First-principles data

Within HSE06 hybrid DFT, an In atom (bonded to 4 O at 2.07 to 2.25 Å; 2.3 Å from the defect's centre; 5.9 Å into the amorphous InGaZnO4 from the interface) at an O vacancy (charge +2; 6.4 Å into the amorphous InGaZnO4 from the interface) in a stack of amorphous Al$_2$O$_3$ film on amorphous InGaZnO$_4$ (remark: one small model of the interface; includes a wider rearrangement of the stack; atoms move off their sites; the defect has rebonded away from its first site) is found to have an intrinsic-atomic-orbital (IAO) charge of In (ground state) of 1.10 e.